Calculated properties

vdW-DF2 predicts that malayaite (CaSnSiO₅) has an E_f of -2.7 eV/atom.

BEEF-vdW gives Ir₂S₃ (iridium(III) sulfide) (space group Pbcn) a calculated minimum direct band gap of 0.83 eV.